DFT results

- BF2-OSi(OH)3 + HF2⁻ reaction in water (B–O cleavage, borosilicate glass cluster model), 3 further explicit waters, etchant at 1 mol/L, associative path: LC-ωPBE-D3(BJ)/SMD//B3LYP-D4 (remark: this method missed its lab check; no saddle was found, so a constrained structure stands in for it) G(TS1) − G(separated reactants) for B–F bond formation with H transfer at 25 °C 10.6 kJ/mol, Gibbs free energy of TS2 (B–O bond cleavage with 2 H transfers) relative to the separated reactants at 25 °C 49.3 kJ/mol
- substrate-free HfO2 film with a thickness of 5 cation layers, cut parallel to the (111) plane of the polar Pca21 crystal, polar axis c, with 1 × (O replaced by N on the positive face and O replaced by F on the negative face) per 45 Å² cell: PBEsol on r2SCAN+rVV10 geometries (remark: not checked against measurements) surface energy σ (mean of both faces, relative to the crystal and free HF and NH3 and H2O at 0 K) 1.43 J m⁻², energy relative to the bulk monoclinic (P21/c) phase and free HF and NH3 and H2O at 0 K 461.2 meV per cation, energy of the uncleaved crystal above the bulk monoclinic phase (space group P21/c) 60.0 meV per cation, energy change from the bare film (per pair of charges put on the faces, taking up HF and NH3 and giving off H2O, negative if favorable) 0.050 eV, vacuum level offset ΔE_vac (positive polar face minus negative polar face) -0.37 eV
- intrinsic stacking fault (ISF) on the (111) plane of random zincblende InP0.25As0.75, without segregation: DFT (r2SCAN) dilation normal to the fault plane 0.02 Å
- bare TiN(100), Hf atom (bonded to 4 N, and to N of the surface) of intact adsorbed Hf(NMe2)4, coverage 0.86 per nm²: r2SCAN+rVV10 Hf-N bond length (min) 2.10 Å, length of the longest hafnium–nitrogen bond 2.20 Å, bond length between adsorbate Hf and surface N 2.29 Å, height above the topmost non-hydrogen atom of the adsorbate-free surface 2.4 Å
- amorphous SiO2 with 4.1 OH per nm², carrying the product of Ru(chd)(CO)3 → Ru(chd)(CO)2* + CO, reaction Ru(chd)(CO)2* + H2 → Ru(chd)(CO)(H2)* + CO (with the co-reactant's H-H bond parted), 1.45 nm² cell, gas at 10 Pa: transition-state theory on rev-vdW-DF2//r2SCAN+rVV10 (remark: not checked against measurements; a higher saddle may lie on the way; one patch of a glass that a learned potential made; the precursor's own reaction is doubtful; the slab has a lower form) log10 of net reaction events per site per second at 150 °C, disregarding competing reactions -14.2, log10 of net reaction events per site per second at 250 °C, disregarding competing reactions -10.9, log10 of net reaction events per site per second at 350 °C, disregarding competing reactions -8.6, log10 of net reaction events per site per second at 450 °C, disregarding competing reactions -6.9
- gas-phase dissociative ionization e⁻ + SnMe(OH)3 → Sn(OH)3 + CH3⁺ + 2 e⁻: ωB97M-V//ωB97X-D3(BJ) (remark: not checked against measurements) thermochemical threshold at 0 K 12.68 eV
- gaseous Al(vinyl)Cl2, name: dichloro(vinyl)aluminium: r2SCAN-D4//ωB97X-D3(BJ) (remark: not checked against measurements) ionisation energy (vertical) 10.39 eV, IP_ad 9.57 eV, AEA 1.02 eV, vertical detachment energy (VDE) of the anion 2.07 eV
- Al(CH3)2Br adsorbed on the Al-terminated Al3Ta(110) surface: detailed balance with unit sticking on r2SCAN+rVV10//rev-vdW-DF2 (remark: the same calculation in rev-vdW-DF2 missed its lab check on binding energies) log10(kd/s⁻¹) for desorption at 200 °C 0.3, log10(kd/s⁻¹) for desorption at 300 °C 3.4, log10(kd/s⁻¹) for desorption at 400 °C 5.5
- SiF2I* dissociation to SiFI* + F* on Si-terminated IrSi(011) (cell axes ordered b < a < c): r2SCAN+rVV10//rev-vdW-DF2 (remark: not checked against measurements) ΔE of reaction with adsorbates at infinite separation -0.57 eV
- reaction 3 Ir(EtCp)(cod)(g) + 5 SiH2I2(g) → Ir3Si5(s) + 3 cyclo[C(CHCH3)CHCHCHCH](g) + 3 CHCCCH(g) + 6 C2H2(g) + 31/2 H2(g) + 10 I(g), cod: 1,5-cyclooctadiene: r2SCAN+rVV10//rev-vdW-DF2 (remark: this method missed its lab check, putting depositions too far uphill) ΔE_elec of reaction 46.64 eV, reaction free energy at 200 °C with each gas at 1 bar 23.85 eV, reaction free energy at 300 °C with each gas at 1 bar 19.79 eV, reaction free energy at 400 °C with each gas at 1 bar 15.68 eV
- a shorted capacitor of wurtzite Al0.86Sc0.14N (0001) between Cu(111) electrodes, 8 cation planes thick, ordered alloy with zigzag chains of the rarer cation, fcc Cu strained to fit the film, abrupt single-domain model: LDA on r2SCAN+rVV10 geometries (remark: the same calculation in r2SCAN+rVV10 missed its lab check; includes any change in the interface's bonding) ferroelectric modulation of the electron barrier height (polarisation away from minus towards the electrode) 0.14 eV
- bilayer of H-MoSTe (Te-Mo-S from the bottom) on MoSe2 midway between AbA BaB and AbA CbC stacking, sites lettered from the bottom, anions in capitals, strained to a common lattice: rev-vdW-DF2 (remark: not checked against measurements; sensitive to the choice of valence shells) energy relative to AbA BaB stacking 33.69 meV per unit cell, d_int (distance between the layers' facing atomic planes) 3.505 Å
- rhodium aluminide (RhAl) (Pm-3m, cubic), suspended (110)-oriented film, 1.05 nm in thickness,, 5 atomic layers, with 8 Cl atoms/nm² adsorbed in an ordered layer on the top face: PBEsol on rescaled r2SCAN geometries DOS at EF per conductor atom 0.301 states/(eV atom)
- amorphous indium gallium zinc oxide with an atomic ratio of In:Ga:Zn = 1:3:6, Zn atom (neighbours O at 1.94, 2.00 and 2.03 Å; H at 1.67 Å; nearest metal Zn at 2.75 Å; 1.67 Å from the defect) at an O vacancy holding one H (charge +1; as H on metal; the missing O was bonded to 1 Ga and 3 Zn; nearest metals Zn at 1.8 Å, Zn at 1.9 Å, Zn at 2.3 Å, Ga at 2.8 Å and Zn at 3.3 Å): LAK ΔSCF on r2SCAN geometries (remark: not checked against measurements; a learned potential made the glass; without the cell's charged background, about 0.2 eV higher per unit of positive charge) Zn 2p core-level binding energy shift relative to the Zn average in the defect-free film 0.44 eV
- Hf0.5Zr0.5O2 (polar orthorhombic, No. 29) doped with Ca and Nb on 6.25% and 12.5% of the cation sites respectively, stress-free, one quasi-random Hf13Zr13Nb4Ca2O64 cell: r2SCAN+rVV10 volumetric mass density 7.710 g/cm^3, effective frequency of the polar phonons 296 1/cm
- monoclinic ZrO2, space group P21/c, with Ge substituted on 6.25% of the cation sublattice, clamped to the polar phase's (001) plane at +3% biaxial strain, in its own lowest orientation, one quasi-random Zr30Ge2O64 cell: DFT (PBEsol) (remark: not checked against measurements) shortest pseudocubic lattice parameter 5.077 Å, second-longest pseudocubic lattice parameter 5.184 Å, longest pseudocubic lattice constant 5.437 Å